Calculated properties

* Si(100)-(2×1), with one H on each dimer atom, then modified (H replaced by Br: 0.8 per nm²), recoil ejection of Br from the surface, kick along the outward normal to the Br atom, which has 1 Br-Si bond to the surface and is outermost, 1.18 nm² cell at 0 K, one trajectory after a recoil of 4.922 eV: r2SCAN molecular dynamics spin moment inside the atomic spheres of the bromine at 16.19 fs 0.00 Bohr magnetons, spin moment inside the atomic spheres of the bromine at 33.79 fs 0.00 Bohr magnetons, spin moment inside the atomic spheres of the bromine at 53.59 fs 0.00 Bohr magnetons, spin moment inside the atomic spheres of the bromine at 77.79 fs 0.00 Bohr magnetons, spin moment inside the atomic spheres of the bromine at 110.79 fs 0.41 Bohr magnetons
* initially bare monoclinic HfO2(-111), then modified (O replaced by 2 Br: 0.8 per nm²), recoil ejection of Br from the surface, kick along the outward normal to the Br atom, which has 2 Br-Hf bonds to the surface and lies 0.20 Å below the highest atom, 1.31 nm² cell at 0 K, one trajectory after a recoil of 5.881 eV: r2SCAN molecular dynamics (remark: the fragment may still share charge with the slab where its flight was stopped) spin moment inside the atomic spheres of the bromine at 129.37 fs 0.00 Bohr magnetons